Computed values

crystal  space group  system  method  remark  result
third transition state in the aqueous oxidation of the Ge-Ge bond of Ge(OH)F2-GeH3 (a cluster model of germanium) by H2O2  -  3 further explicit waters, etchant at 1 mol/L, multistep oxidation; at this point: Ge-O forms, O-O breaks and 3 H transfers  B3LYP-D4/C-PCM  -  Ge-Ge distance (bond to the leaving group) 4.826 Å; magnitude of the imaginary frequency 500 cm-1; Ge-O distance (forming bond) 2.409 Å; angle between the forming bond and the bond to the leaving group 24 degrees
cadmium telluride  -  Cl-for-Te substitution, charge-state-specific ground-state geometry  DD-r²SCAN  not checked against measurements  isotropic principal value of the elastic dipole (positive if it expands the crystal) (charge +1, Fermi level at the valence band top) -0.4 eV
third TS in the aqueous-phase acid hydrolysis of the Si-N bond of SiF$_{3}$-NHCH$_{3}$ (a cluster model of SiCN) with H$_{3}$O⁺  -  3 further explicit waters, etchant at 1 mol/L, associative path; at this point: Si-N breaks and H transfer  B3LYP-D4/C-PCM  -  Si-N distance (bond to the leaving group) 2.872 Å; magnitude of the imaginary frequency 211 cm-1
atomic H on H-precovered Ru(10$\bar{1}$5) (11.8 H/nm²)  -  A = 1.69 nm²  RPBE//rev-vdW-DF2  the same calculation in rev-vdW-DF2 missed its lab check on clean surfaces; the clean surface's cell may differ in width  change in adsorption energy from the clean surface (positive if weaker) 0.38 eV
α-cristobalite SiO$_{2}$(101) with a single-silanol density of 4.9 nm⁻²  -  band of the O-H stretch of weakly hydrogen-bonded OH bonded to Si (the higher in wavenumber of 2 such; one mode per cell) at the reacting site after the step O-Ru(C5H5)* + H2O + H2O → O-Ru(OH)* + CpH + H2O (earlier: RuCp2 binds at O-H and loses Cp as CpH), simulation cell of 1.6 nm²  r²SCAN+rVV10  the product may have lower forms  mean length of the stretching bonds 0.965 Å; Cartesian force constant between the bond's two atoms (along the bond) 48.6 eV/Å²; hydrogen-bond length from H to O 2.54 Å
hydroxylated monoclinic HfO2(-111), with 2.3 terminal OH and 2.3 bridging OH per nm²  -  O atom (bonded to C) of intact adsorbed RuCpEt(CO)2, coverage 0.76 per nm²  r²SCAN on r²SCAN+rVV10 geometries  -  Bader charge of O (ground state) -1.15 e; Bader charge of O (with the core hole, counting its charge) -0.68 e; adsorbate's gain of Bader electrons with the core hole (which overstates the charge transfer) 0.09
gallium nitride  -  Be interstitial defect next to a Cd-for-Ga substitution, charge +1, atom: Be with 3 N at 1.60 to 1.67 Å and 5 Ga at 2.22 to 2.55 Å, part of the defect  r²SCAN ΔSCF  such values missed their lab check, which had only other elements  core-level Be 1s binding-energy shift (relative to Be on Ga's site at charge -1) 1.96 eV
cleavage of the Si–O bond by H$_{3}$PO$_{4}$ in water for the SiF$_{3}$-OSiH$_{3}$ cluster model of SiO$_{2}$  -  2 additional explicit water molecules, 1 M etchant, associative mechanism  r²SCAN-D4/SMD//B3LYP-D4  this method missed its lab check; in ωB97M-V/SMD it lies below a neighboring minimum, so is no barrier from that side  Gibbs energy of the first transition state relative to the separated reactants (Si-O forms, 25 °C) 22.7 kJ/mol; Gibbs energy of the third transition state relative to the separated reactants (H transfer, 25 °C) 14.3 kJ/mol
reactant complex of the gas-phase protolysis TaH3Cp2 + CH3CH2OH → TaH2(CH3CH2O)Cp2 + H2  -  S = 0  ωB97M-V//ωB97X-D3(BJ)  not checked against measurements  enthalpy at 298 K relative to the separated reactants -27.5 kJ/mol
Zr  P63/mmc  Fe migration by the vacancy mechanism, on Zr's site, paired with a vacancy of Zr  r²SCAN  -  magnetic moment of Fe (in the lowest state) 3.11 μB; relaxation volume (in the lowest state) -21.3 Å³; shortest Fe-Zr distance (in the lowest state) 3.06 Å
germanium  -  substitutional Te, defect charge +1, spin magnetic moment 1 μ$_{B}$  GGA-PBEsol  from a small supercell, whose images affect the defect strongly  distance from Te to Ge (the 3 nearest Ge) 2.72 Å; distance from Te to Ge (the 4th nearest Ge) 2.72 Å
gas-phase dissociation YCl2(OSiMe3) → YCl(OSiMe3) + Cl  -  -  B2GP-PLYP-D3(BJ)//ωB97X-D3(BJ)  not checked against measurements  bond dissociation energy at 0 K 5.23 eV
SiH$_{3}$N(CH$_{3}$)$_{2}$* → SiH$_{2}$N(CH$_{3}$)$_{2}$* + H* on I-precovered, Si-terminated tetragonal MoSi$_{2}$(112) (5.6 I/nm²)  -  A = 1.24 nm²  RPBE//rev-vdW-DF2  the surface itself rearranges; the layer rearranges into a higher form than its reference, and a lower one may exist; the search may have missed a lower arrangement of the layer; any barrier to entering the layer is left out  energy of the transition state relative to the gas-phase reactant 2.29 eV
breakdown of CH$_{3}$CCHCCH$_{2}$ already adsorbed on Co/Si-terminated CoSi$_{2}$(110) into CH$_{2}$CCHC* and CH$_{3}$*  -  -  harmonic transition-state theory on rev-vdW-DF2  this method missed its lab check on barriers  log10 of the forward rate constant in s⁻¹ (200 °C) -3.8; log10 of the forward rate constant in s⁻¹ (300 °C) -0.8; log10 of the forward rate constant in s⁻¹ (400 °C) 1.3; log10 of the backward rate constant in s⁻¹ (300 °C, per site at unit coverages) 5.4
Al3Sc  Pm-3m  L12 structure, in biaxial tension in (110), equal strains in the plane, free along its normal  RPBE  -  mean in-plane true stress (at 0.8% biaxial strain) 1.53 GPa; mean in-plane true stress (at 2% biaxial strain) 3.55 GPa; mean in-plane true stress (at 4% biaxial strain) 6.36 GPa; mean in-plane true stress (at 6% biaxial strain) 8.66 GPa; mean in-plane true stress (at 8% biaxial strain) 10.3 GPa; mean in-plane true stress (at 10% biaxial strain) 11.4 GPa
sapphire (alumina)  -  O self-interstitial next to a Hf-for-Al substitution, charge +2, spin 1/2, about C1 symmetry, nucleus: O with 1 O at 1.35 Å and 3 Al at 1.90 to 2.14 Å, 1.35 Å from the atom with the most spin  PBEsol on HSE06 geometries  -  isotropic ¹⁷O hyperfine coupling a -6.45 MHz; axial ¹⁷O hyperfine coupling b (A∥ = a + 2b) -26.1 MHz; quadrupole coupling eQVzz/h of ¹⁷O -15.2 MHz; net spin on the atom (in its Voronoi cell) 0.135 electrons
Ag on Pd's site in amorphous Pd80Si20  -  mean over sites  r²SCAN  not checked against measurements; a learned potential made the glass  substitution energy (against bulk Ag and bulk Pd) 0.58 eV
thermal (plasma-free) ALD of W on W(110), W(CO)$_{6}$ + N$_{2}$O chemistry  -  doses: 10 Pa for 2 s then 100 Pa for 10 s, with 5 s purges  a mean-field microkinetic model on rev-vdW-DF2 (worse than guessing on published processes)  this model missed its lab check; the model has no sink for the precursor's carbon, so any that stays limits growth; saturation is unsure, as dense layers rebuild the surface; rests on which adsorbates are assumed to crowd each other; the precursor may go on decomposing, so the real window may end far lower; the film may be impure  lowest temperature of the ALD window (scanned from 50 to 400 °C) 250 °C
layer of atomic H on the Pt(111) surface  -  H at a coverage of 10.6 × 10¹⁸ atoms m⁻²  r²SCAN+rVV10 on rescaled rev-vdW-DF2 geometries  the same calculation in rev-vdW-DF2 missed its lab check on pure metals  mean adsorption energy per H atom (H taken from gaseous ½ H2, negative if exothermic) -0.54 eV
F-43m InP with [Pb_In] = 1.2×10²¹ cm⁻³ (6.25% of In sites)  -  neutral dopant repeated periodically, cell clamped at the dopant-free r2SCAN+rVV10 lattice, SO coupling ignored  TASK on r²SCAN geometries  not checked against measurements; its carriers are neither clearly free nor bound  magnetic moment per dopant 0.97 μB; magnetic moment on Pb 0.16 μB; magnetic moment on Pb's neighbors 0.47 μB
polar orthorhombic ZrO$_{2}$ (space group 29) with cation-site Y at 12.5% and compensating O vacancies on 3.12% of the O sublattice  -  coherent with the (111) plane of the polar phase at 0% biaxial strain, in its own most stable orientation, one SQS supercell (Zr$_{28}$Y$_{4}$O$_{62}$)  r²SCAN+rVV10  -  effective coordination number of Y 6.8; mean bond length of Y 2.298 Å; effective coordination number of Zr 6.5; mean bond length of Zr 2.138 Å; effective coordination number of O 3.3; mean bond length of O 2.150 Å
bixbyite yttrium oxide  -  H interstitial defect next to a Si-for-Y substitution, charge +2, C1 symmetry, local vibrational mode: the 5th highest of 7  r²SCAN  -  share of the mode's kinetic energy (on the defect's Si) 0.44; share of the mode's kinetic energy (on an O 1.69 Å from the defect's Si, the highest in share of 3 such) 0.20; share of the mode's kinetic energy (on an O 1.69 Å from the defect's Si, the 2nd highest in share of 3 such) 0.12; share of the mode's kinetic energy (on an O 1.69 Å from the defect's Si, the 3rd highest in share of 3 such) 0.10; share of the mode's kinetic energy (on an O 1.68 Å from the defect's Si) 0.07; angle of the motion from a ⟨111⟩ direction (for the defect's Si) 8 degrees
amorphous In-Ga oxide (In:Ga = 2:1)  -  Ga atom (bonded to 4 O; to 6 O without the defect; 2.61 Å from the defect) at an O vacancy (charge +2; the missing O was bonded to 3 Ga; nearest metals Ga at 2.2 Å, Ga at 2.5 Å, Ga at 2.6 Å, Ga at 2.8 Å and Ga at 3.1 Å)  LAK on r²SCAN geometries  such values missed their lab check; a learned potential made the glass; the structure isn't a minimum in HSE06  quadrupole coupling C_Q of ⁷¹Ga 25.9 MHz
a-Ga-Zn-O (cation ratio Ga:Zn = 1:2)  -  O atom (bonded to 3 Zn; 3.43 Å from the defect) at interstitial H (charge -1; as a hydroxyl; nearest metals Zn at 2.3 Å, Zn at 2.4 Å, Zn at 2.4 Å, Zn at 2.7 Å and Ga at 2.9 Å)  r²SCAN  not checked against measurements; a learned potential made the glass; it may ionize in a larger cell; metals trap two of the electrons, and in HSE06 such forms are almost never as stable as charge +1; includes a lasting rearrangement of the glass; without the cell's charged background, about 0.2 eV higher per unit of positive charge; with the core hole its sign may differ  initial-state O 1s binding-energy shift (relative to its element's mean in the defect-free film) -0.37 eV; initial-state O 1s binding-energy shift (relative to the same atom without the defect) 0.13 eV
bare C54-TiSi2(001)  -  F atom (bonded to Ti of the surface; one of 3 alike) of reacted ClF3 (split into Cl (on Ti) and 3 × F (on Ti)), coverage 0.64 per nm²  RPBE ΔSCF on r²SCAN+rVV10 geometries  not checked against measurements; the thin slab distorts; the surface is metastable, as it has a lower form; other products may be lower  core-level F 1s binding-energy shift (relative to F bonded to Cl in gaseous ClF3, a mean over 3 such atoms, after adding the adsorbate-free surface's work function) -5.67 eV
2H-molybdenum ditelluride  P6$_{3}$/mmc  Ba-for-Mo substitution  DD-RSH-CAM  this charge state isn't settled  distance from the Ba atom to its nearest neighbour, Te (charge 0) 3.10 Å; displacement of the Ba atom from the lattice site (charge 0) 0.11 Å; distance from the Ba atom to its nearest neighbour, Te (charge -1) 3.09 Å; displacement of the Ba atom from the lattice site (charge -1) 0.10 Å; distance from the Ba atom to its nearest neighbour, Te (charge -2) 3.09 Å; displacement of the Ba atom from the lattice site (charge -2) 0.06 Å
the aqueous cleavage of the Si-C bond of SiF3-CF3 (a cluster model of a low-k film, as made or after a plasma) by HF  -  3 further explicit waters, etchant at 1 mol/L, associative path  ωB97M-V/SMD//B3LYP-D4  this method missed its lab check; the change with temperature is unreliable  Gibbs energy barrier at 80 °C (largest rise from the reactants or any minimum reached first) 113.2 kJ/mol; log10 of the Eyring rate per bond in s⁻¹ (80 °C, 1 mol/L of etchant) -3.9
SiHCl$_{3}$* → SiCl$_{3}$* + H* on Ru/Si-terminated CsCl-type RuSi(110) with 12.3 O/nm² preadsorbed  -  A = 0.97 nm²  harmonic transition-state theory on rev-vdW-DF2  this method missed its lab check on clean surfaces' barriers; the surface itself rearranges; the layer rearranges into a lower form than its reference; the layer has a lower arrangement that the search missed; the barrier may be too high, as the path starts above the reactants' lowest state; counts from the reactant's rearranged layer; the top may be too high, as its layer is in a higher form than the reactant's; the search may have missed a lower arrangement of the layer; may include a further rebuilding of the surface; may be too fast, as any rise to the separated fragments isn't counted  log10 of the forward rate constant in s⁻¹ (200 °C) -4.8; log10 of the forward rate constant in s⁻¹ (300 °C) -1.8; log10 of the forward rate constant in s⁻¹ (400 °C) 0.3
silicon  -  Cr interstitial defect next to substitutional Au, charge 0, spin 3/2, about C3v symmetry, nucleus: Si with 3 Si at 2.35 to 2.36 Å, 1 Au at 2.50 Å and 1 Cr at 2.69 Å, 2.69 Å from the atom with the most spin, mean of 3 alike  DD-PBE0 on HSE06 geometries  may be spin-contaminated; sensitive to the k-mesh; the isotropic part lacks core polarization  isotropic ²⁹Si hyperfine coupling a 35.5 MHz; axial ²⁹Si hyperfine coupling b (A∥ = a + 2b) 5.68 MHz
aqueous equilibrium [WO$_{2}$(C$_{6}$H$_{4}$O$_{2}$)(OH)(H$_{2}$O)]⁻ + C$_{6}$H$_{6}$O$_{2}$ ⇌ [WO(C$_{6}$H$_{4}$O$_{2}$)$_{2}$(OH)]⁻ + 2 H$_{2}$O  -  ligand, in any protonation state: catecholate  ωB97M-V/SMD//B3LYP-D4 with 12 explicit outer waters  not checked against measurements, and ωB97M-V/SMD's mean absolute error on binding constants is 2.5 log units  log10 of the equilibrium constant at 25 °C -2.1; standard Gibbs energy of reaction at 25 °C 12.1 kJ/mol
clean GaN(11-20)  -  neutral Ca atom on Ga's site, 1.14 nm² cell  r²SCAN+rVV10  this method missed its lab check  segregation energy from the fifth atomic layer to the second atomic layer (negative if favourable) -0.55 eV; segregation energy from the fifth atomic layer to the third atomic layer (negative if favourable) -0.29 eV; segregation energy from the fifth atomic layer to the fourth atomic layer (negative if favourable) -0.13 eV
AlH(CH$_{3}$)$_{2}$ on Al/Cu-terminated θ-CuAl$_{2}$(101)  -  -  optB88-vdW//rev-vdW-DF2  the same calculation in rev-vdW-DF2 missed its lab check on binding energies  harmonic free energy of adsorption at 10 Pa (200 °C) -0.11 eV; harmonic free energy of adsorption at 10 Pa (300 °C) 0.15 eV; harmonic free energy of adsorption at 10 Pa (400 °C) 0.40 eV